DFT results

r2SCAN+D3(BJ) predicts that HfPt2S3Se2Te in Cm has a density of 7.826 g/cm3, an avg. NN distance rNN of 2.467 angstrom, a lattice constant a of 18.42 angstrom, a cell parameter along the b axis of 3.663 angstrom, a lattice parameter c of 5.988 angstrom and a β (conventional cell) of 93.25 degrees.
PBEsol gives CuScSe2 in I-42d an atomic volume of 23.6 Å^3/atom.
r2SCAN gives the LuNbO4(110) surface in I41/amd (7.6-Å-thick slab) (remark: doubtful: it includes the strain energy of another functional's geometry) a surface energy γ of 0.93 J/m².
vdW-DF-cx gives the AgIn(11-20) surface in P-6m2 (9.5-Å-thick slab) an electronic DOS in a window of about ±0.2 eV centered on the Fermi energy of 0.342 states/eV per atom.